Computed values

Ta2NbCN2 (P3m1, #156)
functional: DFT (PBE)
atomic volume: 11.1 Å³ per atom